Crystal  Space group  Functional  Result
Sr2LaTaN4  #31  r²SCAN  mean Bader charge (Sr) 1.47 e; mean Bader charge (La) 1.86 e; mean Bader charge (Ta) 2.37 e; mean Bader charge (N) -1.79 e
HfZr2Pd4As4  Pm  r²SCAN  mean Bader charge (Hf) 1.73 e; mean Bader charge (Zr) 1.69 e; mean Bader charge (Pd) -0.46 e; mean Bader charge (As) -0.82 e
Cs2ZrAs2  Ibam  r2SCAN+rVV10  mean Bader charge (Cs) 0.74 e; mean Bader charge (Zr) 1.70 e; mean Bader charge (As) -1.59 e
Y5IrPd4  P4/mmm  r²SCAN  mean Bader charge (Y) 1.66 e; mean Bader charge (Ir) -1.93 e; mean Bader charge (Pd) -1.59 e
MnFeTi2O6  #1  r2SCAN+U  mean Bader charge (Mn) 1.57 e; mean Bader charge (Fe) 1.50 e; mean Bader charge (Ti) 2.35 e; mean Bader charge (O) -1.30 e
HfTi2Nb3  #2  r²SCAN  mean Bader charge (Hf) 0.43 e; mean Bader charge (Ti) 0.69 e; mean Bader charge (Nb) -0.61 e
calcium zirconium sulfide  #62  r²SCAN  mean Bader charge (Ca) 1.53 e; mean Bader charge (Zr) 2.19 e; mean Bader charge (S) -1.24 e
La6ZnGa3  #11  r²SCAN  mean Bader charge (La) 0.94 e; mean Bader charge (Zn) -1.42 e; mean Bader charge (Ga) -1.40 e
Ba6PdAs2N  #14  r2SCAN+rVV10  mean Bader charge (Ba) 1.19 e; mean Bader charge (Pd) -1.52 e; mean Bader charge (As) -1.88 e; mean Bader charge (N) -1.84 e
BaAg2SiTe2S2  #5  r2SCAN+rVV10  mean Bader charge (Ag) 0.26 e; mean Bader charge (Ba) 1.48 e; mean Bader charge (Si) 1.91 e; mean Bader charge (Te) -0.71 e; mean Bader charge (S) -1.24 e
Mg2ZrZn3  #123  r²SCAN  mean Bader charge (Mg) 1.54 e; mean Bader charge (Zr) 1.02 e; mean Bader charge (Zn) -1.37 e
Ba2Ge  #225  r²SCAN  mean Bader charge (Ba) 1.13 e; mean Bader charge (Ge) -2.25 e
Rb2CuVCl6  #164  r2SCAN+U+rVV10  mean Bader charge (Rb) 0.88 e; mean Bader charge (Cu) 0.73 e; mean Bader charge (V) 1.73 e; mean Bader charge (Cl) -0.70 e
Sr3AsCl3  Pm-3m  r2SCAN+rVV10  mean Bader charge (Sr) 1.53 e; mean Bader charge (As) -2.01 e; mean Bader charge (Cl) -0.86 e
KAgH2  #122  r²SCAN  mean Bader charge (K) 0.79 e; mean Bader charge (Ag) 0.03 e; mean Bader charge (H) -0.41 e
YPt2In7  #139  r²SCAN  mean Bader charge (Y) 1.46 e; mean Bader charge (Pt) -1.30 e; mean Bader charge (In) 0.16 e
C12H26Cl4N2O2Pt  #2  r2SCAN+rVV10  mean Bader charge (N) -1.24 e; mean Bader charge (H) 0.07 e; mean Bader charge (Pt) 1.22 e; mean Bader charge (C) 0.29 e; mean Bader charge (O) -1.14 e; mean Bader charge (Cl) -0.45 e
Sc4ZrRu  #123  r²SCAN  mean Bader charge (Sc) 1.05 e; mean Bader charge (Zr) -1.71 e; mean Bader charge (Ru) -2.51 e
Y2ScPd2  #127  r²SCAN  mean Bader charge (Y) 1.57 e; mean Bader charge (Sc) 0.92 e; mean Bader charge (Pd) -2.03 e
BaLa2MgCo  P4/mmm  r²SCAN  mean Bader charge (Ba) 0.63 e; mean Bader charge (La) 0.58 e; mean Bader charge (Mg) 0.75 e; mean Bader charge (Co) -2.53 e
Co7NiSi16  Fm-3m  r²SCAN  mean Bader charge (Co) -1.13 e; mean Bader charge (Ni) -1.11 e; mean Bader charge (Si) 0.56 e
MnCu5Al6  #71  r²SCAN  mean Bader charge (Mn) -1.30 e; mean Bader charge (Cu) -1.40 e; mean Bader charge (Al) 1.38 e
Nb4GaAl  P4/mcc  r²SCAN  mean Bader charge (Nb) 0.42 e; mean Bader charge (Ga) -1.13 e; mean Bader charge (Al) -0.56 e
CuNiI4  #5  r2SCAN+U+rVV10  mean Bader charge (Cu) 0.40 e; mean Bader charge (Ni) 0.71 e; mean Bader charge (I) -0.28 e